DFT results

HSE predicts that the (110) surface of Ta3Nb2W5 [P2/m] (7.1 Å film) (remark: doubtful) has a density of states within about 0.2 eV of the Fermi level of 0.664 states/eV per atom.

HSE06+D3(BJ) gives Bi_Se (site 2 of 6) in HfPt₃Se₆Te₂ [P3m1, #156] (substitution level 1/18) a substitution energy of 0.61 eV.

PET-MAD-S 1.6 (machine-learned potential) gives strontium hexafluorogermanate [Fm3̄m, #225] (remark: without LO-TO splitting) a highest zone-center phonon of 656 cm-1.

r²SCAN gives Cs6GaBAs4 [C2] a calculated band gap of 1.72 eV.

GGA-PBEsol predicts that Rh₂PdSi₂ [P4/mbm, #127] has a bulk modulus of 235 GPa.

r2SCAN+D3(BJ) predicts that a neutral Cu-on-Mg antisite in KMgCuS2 [P2/c] (40-atom cell) has a net spin moment of the cell of 1 μB and a largest spin moment on one atom of 0.344 μB.

PET-MAD-S 1.6 (machine-learned potential) gives Y2Ga6As3N5 [Amm2] an elastic Debye temperature of 413.1 K.

HSE predicts that neutral Taᵢ in tantalum phosphide [I4₁md, #109] (tantalum-rich, 36 atoms/cell) (remark: doubtful: it includes the strain energy of another functional's geometry) has a formation energy of 6.96 eV.

r2SCAN+rVV10 predicts that the Mn₂SbVO₆(010) surface [P2₁/c, #14] (5.4 Å thin film) (remark: not the ground state; doubtful: it includes the strain energy of another functional's geometry) has a surface energy of 0.77 J/m2.

r²SCAN predicts that neutral Se_Te (site 1 of 2) in Zn₅Se₃Te₂ [R3m, #160] (40 atoms/cell) has a mean outward shift of the defect site's first shell of neighbours of -0.125 Å and a largest shift of a host atom of 0.170 Å.

PBEsol+DMFT predicts that Bi_Pt (site 4 of 4) in VPt₄S₃Se₇ [Cm, #8] (x_Bi = 25%) has a largest lasting moment of a d shell in the paramagnet of 1.805 μB and a largest instantaneous moment of a d shell of 2.345 μB.

optB88-vdW gives Br substituting for S in HfTaSSe3 [P3m1] (1 in 4) (remark: doubtful: it includes the strain energy of another functional's geometry) a substitution energy of -0.24 eV.

DFT-LDA gives Pd₂InSb [P6̄m2, #187] a density of states within about 0.4 eV of the Fermi level of 0.488 states/eV per atom.

GGA-PBEsol gives Cl_S in Cd₄STe₃ [Pmm2, #25] (substitution level 1/4) a substitution energy of 0.44 eV.

r²SCAN gives the TiCuB(001) surface [Cmcm, #63] (4.5 Å thin film) a calculated band gap of 0.00 eV.

GGA-PBEsol gives the Li₂HgSiSe₄(100) surface [I4̄2m, #121] (11.4 Å thin film) a calculated band gap of 1.27 eV.